Calculated properties

compound & space group & theory & result \\
\hline
Ba2Pd6InSb & R-3m & r2SCAN & NN Pd–Sb separation 2.57 Å; NN Pd–In separation 2.65 Å; NN Ba–Pd separation 3.23 Å \\
PrOs4As12 & Im-3 & r2SCAN & ⟨V$_{Bader}$⟩(Pr) 19.8 Å³; ⟨V$_{Bader}$⟩(Os) 18.3 Å³; ⟨V$_{Bader}$⟩(As) 18.5 Å³ \\
tetragonal TiCa$_{2}$GeO$_{6}$ & P4/mmm, tetragonal & r2SCAN & bulk modulus B 201 GPa \\
trigonal Mn$_{2}$LiCs$_{3}$Br$_{9}$ & P$\bar{3}$m1, trigonal & HSE06 & largest absolute integrated magnetization in any Mn atomic sphere 4.34 μB \\